Computed values

Formula; Case; Method; Remark; Result
zircon-type ZrSiO4 (100)/rhombohedral CuInO2 (01-12) junction; -; r²SCAN+rVV10; -; "work of separation W_sep 1.39 J m⁻²; shortest interatomic distance across the interface 2.16 Å; dipole potential step across the interface 0.97 eV"
orthorhombic Sb2Se3 (100)/cubic Li2S (110) junction; -; r²SCAN+rVV10; -; "work of separation W_sep 0.36 J m⁻²; shortest interatomic distance across the interface 2.63 Å; dipole potential step across the interface 0.27 eV"
Li on GaAs(110); -; r²SCAN with HSE06 band edges; "this method failed a lab check: a barrier's change between two contacts on one III–V crystal; this method failed a lab check: a barrier's change between two nitrides or other such compounds on Si or Ge"; "n-type Schottky barrier height 0.50 eV; p-type Schottky barrier height 0.73 eV"
tetragonal SnO2 (110)/hexagonal Sr3GaN3 (10-11) junction; -; r²SCAN+rVV10; -; "work of separation W_sep 1.70 J m⁻²; shortest interatomic distance across the interface 2.04 Å; dipole potential step across the interface 3.75 eV"
orthorhombic YAlO3 (001)/rutile RuO2 (100) junction; -; r²SCAN+rVV10; this method missed its lab check; "zero-frequency relative permittivity of the film's bulk crystal in the out-of-plane direction 17.1; high-frequency relative permittivity ε∞ of the film's bulk crystal along the interface normal 3.94"
monoclinic ZrS3 (001) with an orthorhombic CsCuO (110) overlayer; -; r²SCAN+rVV10 with HSE06 band edges; -; "valence band offset (CsCuO relative to ZrS3) 1.37 eV; conduction band offset (CsCuO relative to ZrS3) 1.59 eV"
monazite NdPO4 (001)/hexagonal SrIn2P2 (0001) junction; -; r²SCAN+rVV10; -; "work of separation W_sep 0.77 J m⁻²; shortest interatomic distance across the interface 2.23 Å; dipole potential step across the interface -0.23 eV"
Sb substituting for Ge at the NiGe(212)/Ge(001) interface; 1.55·10¹⁴ at./cm²; hybrid DFT (HSE06); "an idealized interface; the same calculation in r2SCAN failed its lab check"; "n-type SBH 0.48 eV; valence-band Schottky barrier 0.26 eV"
PtTeS/WSe2 vdW heterojunction; -; r²SCAN+rVV10 with HSE06 band edges; unreliable, as it has next to no gap; conduction band offset (PtTeS relative to WSe2) -1.544 eV
largely disordered Pb3Cd on amorphous Al2O3 with 2 O/nm² between them; -; DFT (r2SCAN); "a learned potential made the glass; this method failed its lab check"; gate electrode EWF 4.958 eV
crystalline Ta3Rh gate on a-ZrO2, with 2 interfacial O atoms per nm²; -; DFT (r2SCAN); "a learned potential made the glass; this method failed its lab check"; gate electrode EWF 3.829 eV
cubic GaSb (110) with a chalcopyrite CuInTe2 (110) overlayer; -; r²SCAN+rVV10 with HSE06 band edges; this method missed its lab check; conduction band offset (CuInTe2 relative to GaSb) -0.17 eV